We ran Boltzmann equation in r2SCAN on Li2O (space group Fm-3m) (temperature: 300) and found that its mean lattice thermal conductivity in r2SCAN at 300 K is 22.4 W/(m K), its lattice thermal conductivity in its worst direction at 300 K by the Boltzmann equation in r2SCAN is 22.39 W/(m K), its ratio of the best direction's lattice thermal conductivity to the worst's at 300 K by the Boltzmann equation in r2SCAN is 1.00, its mean width of the phonons, as a share of their frequency, at 300 K by the Boltzmann equation in r2SCAN is 2.00 % and its share of the lattice thermal conductivity that is tunnelling between modes at 300 K by the Boltzmann equation in r2SCAN is 3.00 %.
We ran Meep, on r2SCAN on orthorhombic perovskite RhSrO3 and found that its wire-grid extinction ratio at 365 nm is 9.1 dB and its wire-grid transmittance at 365 nm is 60 %.
When Rb7NbBi2Sb2 (space group Pmn21) is calculated with r2SCAN+rVV10, the bulk modulus is 14 GPa.
When triclinic NiCa2SbO6 (space group P-1, no. 2) is calculated with r2SCAN+U, the density is 5.20 g/cm³ and the energy above competing phases is 44 meV/atom.
When CrB-type VB (space group Cmcm) is calculated with r2SCAN, the bulk modulus is 288 GPa.
When RhTaO4 (space group I41md) is calculated with r2SCAN, the calculated band gap is 1.31 eV.
We ran r2SCAN+rVV10 on rhombohedral Li4LuMgP3 (lithium lutetium magnesium phosphide) (space group R3m, no. 160) and found that its shear modulus is 53 GPa and its Young's modulus is 125 GPa.
We ran r2SCAN on cubic SnIr4Ti3HfSb3 (space group P-43m, no. 215) and found that its bulk modulus is 168 GPa.
We ran r2SCAN+rVV10 on an orthorhombic TiP2O6S(100) slab (space group Fdd2, no. 43) and found that its ionization energy is 8.15 eV.
When CsScP2Se6 (space group P312) is calculated with r2SCAN+rVV10, the magnetic moment is 0.00 μB per atom.
We ran r2SCAN+rVV10 on orthorhombic W2Re4B3 (tungsten rhenium boride) (space group Ima2, no. 46) and found that its density is 18.11 g/cm³, its energy above competing phases is 43 meV/atom, its cohesive energy is 7.78 eV/atom and its states at Fermi level is 0.47 per eV per atom.
When tetragonal CsVW2N6 (cesium vanadium tungsten nitride) (space group I41/a, no. 88) is calculated with r2SCAN, the magnetic moment is 0.00 μB per atom.
We ran r2SCAN on a (001)-oriented surface of tetragonal CoNi5Si2 (cobalt nickel silicide) (space group P4/mmm, no. 123) and found that its surface energy is 2.57 J/m².
When cubic Nd3S4 (neodymium sulfide) (space group I-43d, no. 220) is calculated with r2SCAN+rVV10 (remark: 4f moments left out), the magnetic moment is 0.00 μB per atom.
We ran r2SCAN on the (001) surface of Ta3NbO6 (space group P-1) and found that its surface energy is 1.06 J/m².
We ran r2SCAN on trigonal Sn3In14Mg3Y4N24 (space group P3, no. 143) and found that its shear modulus is 58 GPa and its Young's modulus is 152 GPa.
When gamma-WO3 is calculated with r2SCAN, of the electrons alone, at long wavelengths, the birefringence is 0.318 and the refractive index is 2.308. Experiment gives it a size of the birefringence of 0.42 (single crystal, 298 K, maximum birefringence, modified Chaulnes method) and a refractive index of 2.5 (single crystal, 298 K, mean of principal indices, modified Chaulnes method).
We ran r2SCAN+rVV10 on rhombohedral ordered In0.75Ga0.25Se0.125S0.875 (space group R3m, no. 160) and found that its magnetic moment is 0.00 μB per atom.
We ran r2SCAN on tetragonal Ag3YOBr3Cl (space group P4/nmm, no. 129) and found that its magnetic moment is 0.00 μB per atom.
We ran r2SCAN+rVV10 on YAsO3 (space group P21/c) and found that its shear modulus is 32 GPa and its Young's modulus is 78 GPa.
When orthorhombic LiAlW2N4 (lithium aluminum tungsten nitride) (space group Pnnm, no. 58) (carriers: holes) is calculated with HSE06 with spin-orbit coupling where it matters, averaged at 300 K, over all directions, the mean hole mass in HSE06 is 0.39 mₑ.
We ran anisotropic Eliashberg theory in PBEsol on Hf3Ti2NbN6 (space group C2/m) and found that its superconducting temperature by anisotropic Eliashberg theory is 13.5 K.
We ran r2SCAN on hexagonal TiTaN2 (titanium tantalum nitride) (space group P63/mmc, no. 194) and found that its bulk modulus is 315 GPa.
We ran Boltzmann equation in r2SCAN+rVV10 on Nb2Fe2SnTe (space group P-4m2) (temperature: 300) and found that its mean lattice thermal conductivity in r2SCAN with dispersion forces at 300 K is 24.5 W/(m K), its lattice thermal conductivity in its worst direction at 300 K by the Boltzmann equation in r2SCAN is 23.05 W/(m K), its ratio of the best direction's lattice thermal conductivity to the worst's at 300 K by the Boltzmann equation in r2SCAN is 1.10, its mean width of the phonons, as a share of their frequency, at 300 K by the Boltzmann equation in r2SCAN is 0.51 % and its share of the lattice thermal conductivity that is tunnelling between modes at 300 K by the Boltzmann equation in r2SCAN is 0.51 %.
We ran r2SCAN+rVV10 with the gap of HSE06, with independent particles on tetragonal ordered LiIn0.125Ga0.875Te2 (space group P-4, no. 81) (gap: HSE06) and found that its thickness for an optical density of 3 at 193 nm is 48 nm, its film's refractive index n at 193 nm is 2.05 and its film's extinction coefficient k at 193 nm is 2.20.
When cubic Dy3Au3Sb4 (dysprosium gold antimonide) (space group I-43d, no. 220) is calculated with r2SCAN, the density is 10.79 g/cm³ and the energy above competing phases is -48 meV/atom.
When monoclinic Te8Se (space group C2, no. 5) is calculated with r2SCAN, the formation energy is 0.00 eV per atom.
When AgCuGa2Se4 (space group I-4) is calculated with r2SCAN, the lattice thermal conductivity in its best direction at 300 K by the Boltzmann equation in r2SCAN is 2.23 W/(m K).
When delafossite CuAlO2 (space group R-3m) (temperature: 300, grain: 20) is calculated with Boltzmann equation in PET-MAD, on a structure that the potential relaxed and DFT didn't, the mean lattice thermal conductivity in grains of 20 nm at 300 K by the Boltzmann equation in a learned potential is 16.20 W/(m K).
When OsPS (space group P21/c) is calculated with HSE06, the calculated band gap is 1.68 eV.
When the (0001) surface of Na2LiTaNb2O6 (space group P63/mmc) is calculated with r2SCAN, the surface energy is 1.09 J/m².
When monoclinic MgCs2GeTe4 (space group C2, no. 5) is calculated with HSE06, the calculated band gap is 1.99 eV.